Computed values

| Crystal | Space group | Case | Method | Remark | Electronic density of states near the Fermi level (within about 0.4 eV) [states/eV per atom] |
|---|---|---|---|---|---|
| SrMg6Sn2 | P4/mmm | Bi substituting for Sn, 1 in 8 | PBEsol | doubtful | 0.385 |
| cubic ZnAu7 | Fm-3m | Al substitutional on Zn (Al_Zn), 1 in 4 | r2SCAN | - | 0.296 |